ZrSSe, two-dimensional crystal / GLLB-SC / conduction-band effective mass 0.45 mₑ
Sc2AlBN4 in Pm, in the Ga2AlBN4 lattice / GGA-PBEsol / conduction-band effective mass 1.03 mₑ
rock-salt lithium chloride, (110) biaxial strain, ε∥ = +4.5%, ε⊥ = 0 / GGA-PBEsol / conduction-band effective mass 0.46 mₑ
ScZnAlO4 in R3m, biaxial ε∥ = -3%, (0001) plane / GGA-PBEsol / conduction-band effective mass 0.42 mₑ
lithium yttrium bromide (Li3YBr6) in Fm-3m / GGA-PBEsol / conduction-band effective mass 0.43 mₑ
MgGa2N2 in R-3m / PBE+D3 / conduction-band effective mass 0.16 mₑ
Ca2ZrSnO6 in I4/m / optB88-vdW / conduction-band effective mass 0.57 mₑ
double perovskite Rb2AgSbCl6, biaxial ε∥ = -1.2%, (111) plane / r2SCAN meta-GGA / conduction-band effective mass 0.36 mₑ
ScInAlN3 in I4mm / GGA-PBE (remark: doubtful) / conduction-band effective mass 0.31 mₑ
Sr2HfZrO6 in Pmm2 / r2SCAN meta-GGA (remark: doubtful) / conduction-band effective mass 0.52 mₑ
jadeite (NaAlSi2O6) in C2/c, (001) biaxial strain, ε∥ = +1.5%, ε⊥ = 0 / GGA-PBE / conduction-band effective mass 0.42 mₑ
BaCaHfTiO6 in F-43m / RPBE / conduction-band effective mass 0.70 mₑ
vacancy-ordered double perovskite cesium hexachlorotellurate in Fm-3m, -1.5% uniaxial deformation along [110] / GLLB-SC (remark: doubtful) / conduction-band effective mass 0.74 mₑ
GaSc2BN4 in Pm / GGA-PBE / conduction-band effective mass 0.82 mₑ
KCuH2O2 in C2, at 10 GPa / GGA-PBEsol / conduction-band effective mass 0.72 mₑ
fluorite-type barium dichloride, +0.75% uniaxial deformation along [001] / GGA-PBE / conduction-band effective mass 0.40 mₑ
NaIO2H2 in Cmcm, in the NaIO2F2 lattice / GGA-PBEsol / conduction-band effective mass 0.71 mₑ
InAl2N3 in Cc, biaxial ε∥ = -2.25%, (001) plane / GGA-PBEsol / conduction-band effective mass 0.24 mₑ
Ga4P3As in Cm, -3% uniaxial deformation along [010] / GGA-PBE (remark: doubtful) / conduction-band effective mass 0.18 mₑ
GaAlO3 in Cm, +3% uniaxial deformation along [100] / GGA-PBE / conduction-band effective mass 0.30 mₑ
4H-carborundum / PBE+D3(BJ) / conduction-band effective mass 0.36 mₑ [measured: electron mass 0.36 m_e (4H, conductivity)]
TaVO5 in P2_1/m / GLLB-SC / conduction-band effective mass 3.38 mₑ
Ge2HfTiO6 in I4mm / r2SCAN meta-GGA / conduction-band effective mass 0.43 mₑ
SnSi5C6 in P3m1 / GGA-PBEsol / conduction-band effective mass 0.41 mₑ